{"compound": "a-InGaZnO4 (cooling rate 270 K/ps)", "system": "O atom (bonded to 3 In and 1 Zn; 2.76 Å from the defect) at interstitial H (charge -1; as H on metal; nearest metals Zn at 1.6 Å, In at 1.9 Å, Zn at 2.9 Å, In at 3.1 Å and Ga at 3.2 Å)", "method": "LAK on r2SCAN geometries", "remark": "such values missed their lab check; a learned potential made the glass; usually not the lowest form at this charge", "¹⁷O quadrupole coupling constant (C_Q) [MHz]": 1.06}